{"formula": "[Cu(C4H5NO4)(H2O)]- in aqueous media", "case": "T-shaped, singlet, ligand bound by 1 amine N and 1 carboxyl O; ligand, in any protonation state: iminodiacetate", "xc": "ωB97M-V/SMD//B3LYP-D4 with 12 explicit outer waters", "total intrinsic atomic orbital (IAO) charge on the outer waters [e]": -0.39}
{"formula": "electron-induced heterolytic dissociation MnI(CO)5 → MnI(CO)4⁻ + CO⁺ in the gas phase", "xc": "B2GP-PLYP-D3(BJ)//ωB97X-D3(BJ)", "remark": "not checked against measurements; spin-contaminated", "thermochemical threshold at 0 K [eV]": 13.34}
{"formula": "Pbcn Hf0.5Zr0.5O2 (001) slab in vacuum (8 cation layers)", "case": "5.0 x 5.7 x 5.2 Å reference cell for hkl, interleaved Hf and Zr planes, uncovered surfaces", "xc": "HSE06 on r²SCAN+rVV10 geometries", "remark": "not checked against measurements; the k-mesh can miss a band edge", "Eea relative to the bulk conduction-band edge (mean of both sides) [eV]": 2.01}
{"formula": "aqueous [Sn(C2H4NO2)(OH)3(H2O)]", "case": "distorted octahedral, singlet, ligand bound by 1 amine N and 1 carboxyl O; ligand, in any protonation state: glycinate", "xc": "B3LYP-D4/C-PCM with no outer waters", "max. harmonic vib. freq. [1/cm]": 3803}
{"formula": "reaction NiHCl(g) + e⁻ → NiH⁺(g) + Cl(g) + 2e⁻", "xc": "B2GP-PLYP-D3(BJ)//ωB97X-D3(BJ)", "remark": "not checked against measurements", "thermochemical threshold at 0 K [eV]": 11.91}
{"formula": "β-phase Ga2O3 (C2/m) at a doping level of 3.2×10²¹ cm⁻³ (Zr substituting for 8.33% of the Ga atoms)", "case": "charge-neutral periodic doping, site bonded to 6 oxygen atoms, cell fixed to the undoped r2SCAN lattice, no spin-orbit interaction", "xc": "LAK on r²SCAN geometries", "remark": "not checked against measurements; one dopant per cell can't show mixed charge states", "n/ND": 1}
{"formula": "bare, unpassivated (110) RuAl", "case": "C atom (in CH3; bonded to 3 H, and to 2 Ru of the surface) of reacted SiMe3(NHSiMe3) (split into C5H16NSi2 (on Ru) and CH3 (on Ru)), surface concentration Γ = 1.00 nm⁻²", "xc": "r²SCAN ΔSCF on r²SCAN+rVV10 geometries", "remark": "its lab check passed, but had no case like this; other products may be lower", "C 1s BE (vs. EF, one-point calibration to experiment) [eV]": 283.86}
{"formula": "cyclo[CH(SiH)CHCHCHCH]* on Co/Si-terminated CoSi(100)", "xc": "r²SCAN+rVV10//rev-vdW-DF2", "remark": "the same calculation in rev-vdW-DF2 missed its lab check; the slab's lower magnetic state isn't used", "formation energy relative to SiH4(g), CH4(g) and H2(g) [eV]": 4.45}